{"formula": "O vacancy with extra N near the Si(001)/SiO2 interface, model 2", "case": "0.8 Å into the Si from interface 1", "xc": "DFT-HSE06", "remark": "one site in one model; includes a wider rearrangement of the stack; its depth differs with its charge; not checked against measurements", "dissociation energy for release of a free N atom, defect charge q = 0 in both initial and final states [eV]": 5.71, "binding energy Eb with respect to a free N atom (EF at the Si VBM, Eb > 0 if bound) [eV]": 6.27, "energy required to remove N as a free atom with EF at the center of the Si bandgap [eV]": 5.71, "N binding energy with respect to the isolated atom, Fermi energy at the conduction-band edge of Si (positive if binding is favourable) [eV]": 5.71}
{"formula": "V_O with added N near the a-Al2O3/a-InGaZnO4 interface", "case": "6.4 Å into the amorphous InGaZnO4 from interface 1", "xc": "DFT-r2SCAN", "remark": "one site in one model; the defect moves or rebonds away from this site; a lower structure may be missing; the passivant doesn't stay bonded at the defect; includes a wider rearrangement of the stack; an unsure charge correction; its depth differs with its charge; not checked against measurements", "detachment energy of nitrogen as a free atom when the Fermi level lies at the valence band edge of amorphous InGaZnO4 [eV]": 4.52}